G0W0 with spin-orbit coupling predicts that CaGeSe₂ [Pm] has a computed E_gap of 1.16 eV.
r²SCAN gives Sr₃Ge₂N₂ [P2₁/m] a computed E_gap of 0.00 eV.
HSE gives AlBa₃P₃ [Cmce] a computed E_gap of 1.35 eV.
r2SCAN+rVV10 gives HgLa₃O [Imma] a computed E_gap of 0.00 eV.
r2SCAN+rVV10 gives Cd₂MgTe₃ [Cc] a computed E_gap of 1.79 eV.
HSE gives InPb₂I₅ [I4/mcm] a computed E_gap of 2.41 eV.
G0W0 with spin-orbit coupling predicts that In₃Hg₂Ag₃Te₈ [P-4] has a computed E_gap of 0.37 eV.
r2SCAN+rVV10 gives monoclinic YNa₃Cl₆ a computed E_gap of 5.74 eV.
HSE gives AlScMgO₄ [P2/m] a computed E_gap of 5.94 eV.
r²SCAN predicts that As₂Te₂S [R-3m] has a computed E_gap of 0.81 eV.
HSE gives HgCu₂SiSeS₃ [Cm] a computed E_gap of 1.39 eV.
r²SCAN gives Zn₃Au₉Pr [C2/m] (remark: 4f levels left out) a computed E_gap of 0.00 eV.
HSEsol gives PbHg7Zn24Se32 [Cm] a computed E_gap of 1.28 eV.
r2SCAN+rVV10 predicts that NbZrNa₃Si₃O₁₂ [Cc] has a computed E_gap of 3.59 eV.
r²SCAN predicts that InRh₂Mg [Fm-3m] (no spin) has a computed E_gap of 0.00 eV.
G0W0 with spin-orbit coupling gives BiYBa₂O₆ [R-3] a computed E_gap of 4.33 eV.
HSE predicts that Ba2BiFeSe5 [Pnma] has a computed E_gap of 1.82 eV.
HSE gives GaLiSi₂O₆ clinopyroxene [C2/c] a computed E_gap of 6.52 eV.
HSE gives GaSbO4 [Cmmm] a computed E_gap of 3.05 eV.
HSE gives NbSn₁₁Ba₄O₁₆ [Pm] a computed E_gap of 1.11 eV.
Measurements on Al2Te3 (phase not stated) find a band gap of 2.5 eV. HSE predicts that Al2Te3 [Cc] has a computed E_gap of 2.08 eV.
r²SCAN predicts that Ag₃P₁₁ [Cm] has a computed E_gap of 0.97 eV.
DD-r2SCANH with spin-orbit coupling predicts that SiAs₄Se₈ [F-43m] has a computed E_gap of 0.97 eV.
r2SCAN+rVV10 predicts that TiC₂O₆ [P2₁/c] has a computed E_gap of 2.34 eV.